DFT results

Li3PS4 (lithium orthothiophosphate) in I-42m, (100) surface, d_slab = 5.5 Å | PBEsol0 | electron affinity (EA): 2.34 eV
α-cristobalite silicon dioxide in P4_12_12, (001) surface, d_slab = 10.6 Å | HSE06@PBE | VBM depth below vacuum: 9.52 eV [measured: SiO2 (amorphous): ionisation energy 9.4 eV]
NaLi2Sb in P6_3mc | DFT (LDA) (remark: doubtful) | mean clamped-ion dielectric constant: 8.027 | directionally averaged long-wavelength refractive index: 2.833
Ga2NAs in P3m1, (11-20) surface, d_slab = 7.1 Å | DFT-PBEsol | theoretical bandgap: 0.61 eV
Mg8Te3SSe4 in R-3m | mBJ | electron effective mass m*: 0.30 mₑ
K4PtNiH4 in P4/mmm, (110) surface, 8.5 Å film | HSEsol | theoretical E_g^dir: 1.182 eV
L12 Pd3Fe, (111) surface, d_slab = 8.8 Å | DFT-PBEsol | magnetization M: 1.05 μB/atom
HfGeZr2S8 in P-42m | revPBE | theoretical width of the largest electronic gap close to E_F: 0.744 eV | theoretical gap between the highest occupied and lowest unoccupied levels: 0.744 eV